We ran ωB97M-V//ωB97X-D3(BJ) on the gas-phase dissociative electron attachment e⁻ + GaCl3(NHMe2) → GaCl2(NHMe2) + Cl⁻ (remark: not checked against measurements) and found that its Eth (thermochemical, 0 K) is 0.96 eV.

When an H atom (neighbours Zn at 1.84 Å (which has 3 O), In at 1.94 Å (5 O), Zn at 1.97 Å (3 O); nearest O at 2.73 and 2.74 Å) at an O vacancy holding two H (charge +2; as one H on metal and a hydroxyl; the missing O was bonded to 1 In and 3 Zn; nearest metals Zn at 1.9 Å, In at 1.9 Å, Zn at 2.0 Å, Zn at 3.1 Å and Zn at 3.2 Å) in amorphous InGaZnO4 of low density (4.75 g/cm³) is calculated with DFT (r2SCAN) (remark: such values missed their lab check, which had only other elements; a learned potential made the glass; the sign means little, as η is near 1), the C_Q (e²qQ/h) of ²H is 0.038 MHz and the quadrupolar asymmetry parameter ηQ is 0.98.

We ran rev-vdW-DF2 on the reaction cyclo[CH(O)CHCH2CH2CHCH]* → cyclo[CH(O)CHCH2CHCHCH]* + H* on Ir(111) and found that its stretched C-H bond length in the TS geometry (bond breaking) is 1.45 Å, its imaginary frequency of the transition state (magnitude, rigid slab) is 715 1/cm, its net charge on the adsorbate at the saddle point (Bader partitioning) is -0.42 e and its ZPE correction to the forward barrier is -0.11 eV.

When one Pt atom on free-standing monolayer 1H-WSe2 with two neighbouring empty Se columns is calculated with rev-vdW-DF2 on r²SCAN+rVV10 geometries (remark: not checked against measurements; leaving the opening costs more), the permeation barrier across the sheet, referenced to the landing site is 0.81 eV.

We ran HISS on O_i in a-In-Zn-O (In:Zn = 1:1) (at a site where it rests at charge 0 as a peroxide ion, with O bonded to Zn at 2.16 Å, In at 2.18 Å, In at 2.30 Å, and O bonded to Zn at 2.16 Å, In at 2.16 Å, In at 2.39 Å) (remark: a learned potential made the glass; not checked against measurements, and a related check on crystals missed; a single hole may be bound too weakly; one site in one model; a lower form of another sort isn't counted) and found that its charge-state transition level (0/-1) under the CBM is 0.46 eV, its charge-state transition level (-1/-2) under the CBM is 1.72 eV, its charge-state transition level (0/-1) referenced to the VBM is 2.49 eV and its charge-state transition level (-1/-2) referenced to the VBM is 1.23 eV.

We ran hybrid DFT (HSE06) on vanadium on the In site in bixbyite In2O3 (on the In site with 6 O neighbours at a mean 2.19 Å, net spin 1 μB at charge +1 and 2 μB at charge 0) and found that its configuration-coordinate difference ΔQ between the q = +1 and q = 0 equilibrium geometries is 1.87 amu^½ Å and its peak atomic displacement for the +1/0 charge-state pair is 0.22 Å.

We ran r²SCAN+rVV10 on an unsupported (110) nanosheet comprising 8 cationic layers of m-ZrO2 (P21/c) (with 1 HF taken up on each face per 39 Å² cell) (remark: not checked against measurements) and found that its surface energy per unit area (mean of both faces, relative to the crystal and free HF at 0 K) is 0.69 J/m², its E_rel w.r.t. monoclinic P21/c bulk and HF(g) at 0 K is 206.0 meV per cation and its [E(slab + n HF) − E(bare slab) − n E(HF)]/n is -2.469 eV.

We ran optB88-vdW//rev-vdW-DF2 on NH3 adsorbed on the Rh(111) surface with 1.9 preadsorbed acetylacetonate ligands per nm² (1.57 nm² cell, acac: acetylacetonate) (remark: the same calculation in rev-vdW-DF2 missed its lab check on clean surfaces; the clean surface's cell may differ in width) and found that its weakening of adsorption relative to the clean surface (positive if weaker) is -0.16 eV.

We ran DD-RSH-CAM on Ru on Mo's site in 3R-MoS2 in R3m (remark: a lower state may be missing) and found that its emission FWHM at 300 K for hole capture in charge state -1 is 0.20 eV.

We ran DFT-PBEsol on a 4-atom Ti cluster on bare TiN(111), ending in Ti (lowest heaped or upright form) (remark: includes a change of the slab's own moment; the slab's magnetism may be an artefact) and found that its d_min(Ti-Ti) in the cluster is 2.36 Å, its shortest distance to a surface Ti atom is 2.37 Å, its net atomic charge summed over the cluster, Bader method is -0.23 e, its total Hirshfeld spin moment of the cluster is 0.0 Bohr magnetons and its energy to detach the cluster from the support with its shape held frozen (positive if bound) is 11.03 eV.

When the gas-phase reaction BiH2(iPr) → BiH2 + iPr is calculated with ωB97M-V//PBE0-D3(BJ) (remark: not checked against measurements), the bond strength as the dissociation enthalpy at T = 298 K is 175.9 kJ mol⁻¹, the ΔGr at 298 K and 1 bar is 124 kJ mol⁻¹, the ΔGr at 500 K and 1 bar is 88 kJ mol⁻¹ and the ΔGr at 700 K and 1 bar is 54 kJ mol⁻¹.

We ran optB88-vdW//r²SCAN+rVV10 on the reaction benzaldehyde → C7H5O* + H* (by C-H scission) on bare Mo(110) surface (1.12 nm² cell) (remark: not checked against measurements) and found that its reaction energy with the products still adsorbed and the surface annealed, referenced to the separated reactants is -4.14 eV.

When the third transition state in the aqueous cleavage of the Si-Si bond of Si(OH)-Si at a corner of a ten-atom cage cut from silicon and capped with H, as on a (111) face (a cluster model of silicon) by water (3 further explicit waters, in pure water, associative path; at this point: 2 H transfers) is calculated with ωB97M-V/SMD//B3LYP-D4, the net atomic charge of the silicon centre from intrinsic atomic orbitals is 1.09 e and the leaving Si atom charge (IAO) is -0.13 e.

We ran harmonic transition-state theory on optB88-vdW//rev-vdW-DF2 on CH3C(C)CHC(C)CH2(ads) → CH3C(C)CH(ads) + CH2CC(ads) on Ru(10-15) (remark: the same calculation in rev-vdW-DF2 missed its lab check on barriers) and found that its lg(k_fwd/s⁻¹) at 200 °C is 1.6, its lg(k_fwd/s⁻¹) at 300 °C is 3.8, its lg(k_fwd/s⁻¹) at 400 °C is 5.3 and its log10 of the reverse rate coefficient in s⁻¹ per surface site at 300 °C, for unit coverages of the reacting species is 4.1.

When an O atom (bonded to 3 In and 1 Ga; 3.06 Å from the defect) at an O vacancy (charge 0; the missing O was bonded to 1 In, 1 Ga and 2 Zn; nearest metals Ga at 1.7 Å, Zn at 1.8 Å, Zn at 1.9 Å, In at 2.6 Å and Ga at 3.3 Å) in amorphous In-Ga-Zn oxide (In:Ga:Zn = 3:1:2) is calculated with DFT (r2SCAN) (remark: not checked against measurements; a learned potential made the glass; with the core hole its sign may differ), the initial-state O 1s core-level binding energy shift relative to the O average in the defect-free film is 0.19 eV and the ΔEB(O 1s, initial state) with respect to the same site in the defect-free cell is -0.13 eV.

When polar orthorhombic (Pca2_1) ZrO2, La on 3.12% of cation sites, Ga on 3.12% of cation sites, compensating O vacancies on 1.56% of O sites (stress-free, one quasi-random Zr30LaGaO63 cell, single domain, axis 1 the long one and 3 along the polarization as counted from fluorite) is calculated with hybrid DFT (HSE06) (remark: not checked against measurements), the elastic stiffness constant C44 is 86 GPa, the elastic stiffness constant C55 is 76 GPa and the elastic stiffness constant C66 is 107 GPa.